DFT results

* Cu5AuO3 (P-3m1), temperature: 300: Boltzmann equation in PET-MAD, on a structure that the potential relaxed and DFT didn't coherence fraction κC/κL at 300 K (MLIP, BTE) 10.73 %, relative contribution of four-phonon processes to the scattering of heat-carrying modes at 300 K, from the Boltzmann transport equation with a machine-learned potential 16.9 %, thermal-conductivity-weighted median phonon mean free path at 300 K from the BTE with a machine-learning interatomic potential 5.4 nm, lattice contribution to the a-axis thermal conductivity at 300 K (MLFF + BTE) 2.77 W m-1 K-1, phononic thermal conductivity κph parallel to the crystallographic b axis at 300 K from the BTE with a machine learning potential (MLP) 2.77 W m-1 K-1, lattice contribution to the c-axis thermal conductivity at 300 K from Boltzmann transport theory with a machine learning potential (MLP) 2.63 W m-1 K-1
* GdAsO4 (gadolinium arsenate) (#141), temperature: 300: Boltzmann equation in PET-OMat, on a structure that the potential relaxed and DFT didn't coherence fraction κC/κL at 300 K (MLIP, BTE) 3.48 %, relative contribution of four-phonon processes to the scattering of heat-carrying modes at 300 K, from the Boltzmann transport equation with a machine-learned potential 6.2 %, thermal-conductivity-weighted median phonon mean free path at 300 K from the BTE with a machine-learning interatomic potential 37.4 nm, lattice contribution to the a-axis thermal conductivity at 300 K (MLFF + BTE) 6.73 W m-1 K-1, phononic thermal conductivity κph parallel to the crystallographic b axis at 300 K from the BTE with a machine learning potential (MLP) 6.73 W m-1 K-1, lattice contribution to the c-axis thermal conductivity at 300 K from Boltzmann transport theory with a machine learning potential (MLP) 10.24 W m-1 K-1
* BaVB2O6 (#148), temperature: 300, grain: 50: Boltzmann equation in PET-OMat, on a structure that the potential relaxed and DFT didn't coherence fraction κC/κL at 300 K (MLIP, BTE) 18.70 %, relative contribution of four-phonon processes to the scattering of heat-carrying modes at 300 K, from the Boltzmann transport equation with a machine-learned potential 14.8 %, thermal-conductivity-weighted median phonon mean free path at 300 K from the BTE with a machine-learning interatomic potential 3.2 nm, lattice contribution to the a-axis thermal conductivity at 300 K (MLFF + BTE) 2.94 W m-1 K-1, phononic thermal conductivity κph parallel to the crystallographic b axis at 300 K from the BTE with a machine learning potential (MLP) 2.94 W m-1 K-1, lattice contribution to the c-axis thermal conductivity at 300 K from Boltzmann transport theory with a machine learning potential (MLP) 1.60 W m-1 K-1
* Cs2AgNbTe4 (#2), temperature: 300: Boltzmann equation in PET-MAD, on a structure that the potential relaxed and DFT didn't coherence fraction κC/κL at 300 K (MLIP, BTE) 31.09 %, relative contribution of four-phonon processes to the scattering of heat-carrying modes at 300 K, from the Boltzmann transport equation with a machine-learned potential 13.1 %, thermal-conductivity-weighted median phonon mean free path at 300 K from the BTE with a machine-learning interatomic potential 7.9 nm, lattice contribution to the a-axis thermal conductivity at 300 K (MLFF + BTE) 0.25 W m-1 K-1, phononic thermal conductivity κph parallel to the crystallographic b axis at 300 K from the BTE with a machine learning potential (MLP) 0.24 W m-1 K-1, lattice contribution to the c-axis thermal conductivity at 300 K from Boltzmann transport theory with a machine learning potential (MLP) 0.22 W m-1 K-1
* VAsO5 (vanadyl arsenate) (#85), temperature: 300: Boltzmann equation in PET-MAD, on a structure that the potential relaxed and DFT didn't coherence fraction κC/κL at 300 K (MLIP, BTE) 3.54 %, relative contribution of four-phonon processes to the scattering of heat-carrying modes at 300 K, from the Boltzmann transport equation with a machine-learned potential 7.6 %, thermal-conductivity-weighted median phonon mean free path at 300 K from the BTE with a machine-learning interatomic potential 39.5 nm, lattice contribution to the a-axis thermal conductivity at 300 K (MLFF + BTE) 10.98 W m-1 K-1, phononic thermal conductivity κph parallel to the crystallographic b axis at 300 K from the BTE with a machine learning potential (MLP) 10.98 W m-1 K-1, lattice contribution to the c-axis thermal conductivity at 300 K from Boltzmann transport theory with a machine learning potential (MLP) 2.96 W m-1 K-1
* CuPd3O4 (#53), temperature: 300: Boltzmann equation in PET-MAD, on a structure that the potential relaxed and DFT didn't coherence fraction κC/κL at 300 K (MLIP, BTE) 0.92 %, relative contribution of four-phonon processes to the scattering of heat-carrying modes at 300 K, from the Boltzmann transport equation with a machine-learned potential 7.6 %, thermal-conductivity-weighted median phonon mean free path at 300 K from the BTE with a machine-learning interatomic potential 109.1 nm, lattice contribution to the a-axis thermal conductivity at 300 K (MLFF + BTE) 38.31 W m-1 K-1, phononic thermal conductivity κph parallel to the crystallographic b axis at 300 K from the BTE with a machine learning potential (MLP) 31.31 W m-1 K-1, lattice contribution to the c-axis thermal conductivity at 300 K from Boltzmann transport theory with a machine learning potential (MLP) 41.50 W m-1 K-1
* NaMgCl3 (#62), temperature: 300: Boltzmann equation in PET-MAD, on a structure that the potential relaxed and DFT didn't coherence fraction κC/κL at 300 K (MLIP, BTE) 32.00 %, relative contribution of four-phonon processes to the scattering of heat-carrying modes at 300 K, from the Boltzmann transport equation with a machine-learned potential 17.0 %, thermal-conductivity-weighted median phonon mean free path at 300 K from the BTE with a machine-learning interatomic potential 7.6 nm, lattice contribution to the a-axis thermal conductivity at 300 K (MLFF + BTE) 1.23 W m-1 K-1, phononic thermal conductivity κph parallel to the crystallographic b axis at 300 K from the BTE with a machine learning potential (MLP) 1.40 W m-1 K-1, lattice contribution to the c-axis thermal conductivity at 300 K from Boltzmann transport theory with a machine learning potential (MLP) 1.29 W m-1 K-1
* CaV2O5 (#59), temperature: 300: Boltzmann equation in PET-OMat, on a structure that the potential relaxed and DFT didn't coherence fraction κC/κL at 300 K (MLIP, BTE) 7.69 %, relative contribution of four-phonon processes to the scattering of heat-carrying modes at 300 K, from the Boltzmann transport equation with a machine-learned potential 10.5 %, thermal-conductivity-weighted median phonon mean free path at 300 K from the BTE with a machine-learning interatomic potential 6.5 nm, lattice contribution to the a-axis thermal conductivity at 300 K (MLFF + BTE) 4.08 W m-1 K-1, phononic thermal conductivity κph parallel to the crystallographic b axis at 300 K from the BTE with a machine learning potential (MLP) 4.94 W m-1 K-1, lattice contribution to the c-axis thermal conductivity at 300 K from Boltzmann transport theory with a machine learning potential (MLP) 2.69 W m-1 K-1
* CdGa2GeN4 (#121), temperature: 300: Boltzmann equation in PET-MAD, on a structure that the potential relaxed and DFT didn't coherence fraction κC/κL at 300 K (MLIP, BTE) 0.24 %, relative contribution of four-phonon processes to the scattering of heat-carrying modes at 300 K, from the Boltzmann transport equation with a machine-learned potential 4.2 %, thermal-conductivity-weighted median phonon mean free path at 300 K from the BTE with a machine-learning interatomic potential 238.1 nm, lattice contribution to the a-axis thermal conductivity at 300 K (MLFF + BTE) 45.70 W m-1 K-1, phononic thermal conductivity κph parallel to the crystallographic b axis at 300 K from the BTE with a machine learning potential (MLP) 45.70 W m-1 K-1, lattice contribution to the c-axis thermal conductivity at 300 K from Boltzmann transport theory with a machine learning potential (MLP) 42.66 W m-1 K-1
* K6CaCl8 (#225), temperature: 300: Boltzmann equation in PET-MAD, on a structure that the potential relaxed and DFT didn't coherence fraction κC/κL at 300 K (MLIP, BTE) 20.71 %, relative contribution of four-phonon processes to the scattering of heat-carrying modes at 300 K, from the Boltzmann transport equation with a machine-learned potential 15.2 %, thermal-conductivity-weighted median phonon mean free path at 300 K from the BTE with a machine-learning interatomic potential 9.0 nm, lattice contribution to the a-axis thermal conductivity at 300 K (MLFF + BTE) 1.40 W m-1 K-1, phononic thermal conductivity κph parallel to the crystallographic b axis at 300 K from the BTE with a machine learning potential (MLP) 1.40 W m-1 K-1, lattice contribution to the c-axis thermal conductivity at 300 K from Boltzmann transport theory with a machine learning potential (MLP) 1.40 W m-1 K-1
* BaNi2Co2O8 (Cmcm), temperature: 300: Boltzmann equation in PET-MAD, on a structure that the potential relaxed and DFT didn't coherence fraction κC/κL at 300 K (MLIP, BTE) 3.79 %, relative contribution of four-phonon processes to the scattering of heat-carrying modes at 300 K, from the Boltzmann transport equation with a machine-learned potential 3.9 %, thermal-conductivity-weighted median phonon mean free path at 300 K from the BTE with a machine-learning interatomic potential 27.8 nm, lattice contribution to the a-axis thermal conductivity at 300 K (MLFF + BTE) 30.71 W m-1 K-1, phononic thermal conductivity κph parallel to the crystallographic b axis at 300 K from the BTE with a machine learning potential (MLP) 27.65 W m-1 K-1, lattice contribution to the c-axis thermal conductivity at 300 K from Boltzmann transport theory with a machine learning potential (MLP) 4.79 W m-1 K-1
* ordered Mg0.75Zn0.25O (#221), temperature: 300: Boltzmann equation in PET-MAD, on a structure that the potential relaxed and DFT didn't coherence fraction κC/κL at 300 K (MLIP, BTE) 3.49 %, relative contribution of four-phonon processes to the scattering of heat-carrying modes at 300 K, from the Boltzmann transport equation with a machine-learned potential 7.6 %, thermal-conductivity-weighted median phonon mean free path at 300 K from the BTE with a machine-learning interatomic potential 66.0 nm, lattice contribution to the a-axis thermal conductivity at 300 K (MLFF + BTE) 19.13 W m-1 K-1, phononic thermal conductivity κph parallel to the crystallographic b axis at 300 K from the BTE with a machine learning potential (MLP) 19.13 W m-1 K-1, lattice contribution to the c-axis thermal conductivity at 300 K from Boltzmann transport theory with a machine learning potential (MLP) 19.13 W m-1 K-1